DFT results

When a Si atom (in Cl2HOSi; bonded to O and 2 Cl, and to O of the surface) of the adsorbed product of the step O-SiCl3* + H2O → O-SiCl2(OH)* + HCl (earlier: SiCl4 binds at O-H and loses Cl as HCl) on amorphous InGaZnO4 with 6.9 OH per nm² (coverage 0.86 per nm²) is calculated with r2SCAN+rVV10 (remark: one small patch, and a learned potential made the glass; the surface is metastable, as it has a lower form; the product may have lower forms), the bond distance R(Si–O) is 1.60 Å, the shortest Si–Cl bond is 2.04 Å, the longest Si–Cl bond is 2.09 Å, the Si–O bond length to the surface is 1.59 Å and the height h above the top non-H atom of the adsorbate-free slab is 0.6 Å.
When a surface Si atom (bonded to O and 2 C, and to O of the adsorbate; 1.8 Å below the adsorbate-free surface's top heavy atom) beside reacted O3 (turned into CH3O3 (with CH3 from the slab, on Si)) on amorphous SiO2 with 2.1 OSiMe3 and 2.1 OH per nm² (coverage 0.69 per nm²) is calculated with r2SCAN+rVV10 (remark: one small patch, and a learned potential made the glass; the surface is metastable, as it has a lower form; other products may be lower), the bond distance R(Si–O) is 1.64 Å, the bond distance R(Si–C) is 1.85 Å and the Si–O bond length to the adsorbate is 1.68 Å.
When an O_P-Si_In pair in zinc-blende InP in F4̄3m, cubic (Cs geometry, charge q = 0) is calculated with r2SCAN meta-GGA, the length of the Si–O bond at the defect center in a supercell of 64 lattice sites with single-k-point sampling is 1.618 Å and the total spin magnetic moment is 0 μB.